We ran r2SCAN on r2SCAN+rVV10 geometries on a surface Ru atom (bonded to 9 Ru, and to 2 C of the adsorbate; 0.1 Å above the adsorbate-free surface's top heavy atom; one of 2 alike) beside reacted Pt(MeCp)Me3 (split into C2H6Pt (on Ru), C6H7 (on Ru) and CH3 (on Ru)) on pristine Ru(0001) (adsorbed at an areal density of 0.99/nm²) (remark: other products may be lower) and found that its Bader charge of Ru (ground state) is 0.07 e, its Bader charge of Ru (with the core hole, counting its charge) is -0.22 e and its range of the initial-state Ru 3d5/2 shifts over the like atoms (highest less lowest) is 0.06 eV.

We ran r2SCAN on r2SCAN+rVV10 geometries on a surface Ru atom (bonded to 6 Al and 4 Ru, and to 3 C of the adsorbate; 0.1 Å above the adsorbate-free surface's top heavy atom) beside reacted hexafluorobutadiene (split into 3 × F (on Al and Ru) and C4F3 (on Al and Ru)) on clean RuAl(110) (adsorbed at an areal density of 1.00/nm²) (remark: other products may be lower) and found that its Bader charge of Ru (ground state) is -1.10 e and its Bader charge of Ru (with the core hole, counting its charge) is -1.10 e.